Calculated properties

We ran PBEsol ΔSCF on HSE06 geometries on an O atom (bonded to 2 Si at 1.62 Å with an angle of 166°; 2.3 Å from the defect's centre; 1.8 Å into the amorphous SiO2 from the interface at the C face (000-1) of 4H-SiC) at interstitial H (charge 0; spin moment 1 μB; 0.3 Å into the amorphous SiO2 from the interface at the C face (000-1) of 4H-SiC) in a stack of SiO2 on the polar faces of 4H-SiC (remark: atoms' shifts narrowly missed their lab check; one small model of the interface) and found that its initial-state part of the defect-induced O 1s BE shift (same atom, with vs. without the defect) is 0.07 eV and its core-hole screening contribution to the O 1s shift with respect to the same atom in the absence of the defect is -0.03 eV.
When gaseous In(SiMe3)Cl2 (name: dichloro(trimethylsilyl)indium) is calculated with ωB97M-V//ωB97X-D3(BJ), the Cl 3p weight in the hole orbital created by vertical ionization is 34 %, the Si 3p weight in the hole orbital created by vertical ionization is 27 %, the In 5s weight in the hole orbital created by vertical ionization is 11 %, the C 2p weight in the hole orbital created by vertical ionization is 8 %, the In 5p weight in the hole orbital created by vertical ionization is 8 % and the H 1s weight in the hole orbital created by vertical ionization is 6 %.